1. diffusion of Th along the coincidence interface between Ir(111) and Ti-terminated TiN(111), 16:13 surface unit cells, twist angle 13.9°, in-plane strain in TiN of 0.8% and 0.8%: PBEsol (remark: the same calculation in r2SCAN missed its lab check; an idealized interface) diffusion barrier of the Th_IrV_Ir pair along [-101] 2.83 eV, diffusion barrier of the Th_IrV_Ir pair along [1-21] 2.83 eV
2. Th diffusion along the coincidence interface between Ir (111) and the N-terminated (0001) face of WC-type TaN, 16:13 surface unit cells, twist angle 13.9°, in-plane strain in TaN of 2.7% and 2.7%: PBEsol (remark: the same calculation in r2SCAN missed its lab check; an idealized interface; may depend on the cell's width) diffusion barrier of the Th_IrV_Ir pair along [-101] 5.34 eV, diffusion barrier of the Th_IrV_Ir pair along [1-21] 5.34 eV, Th interstitial(cy) migration barrier along [-101] 3.21 eV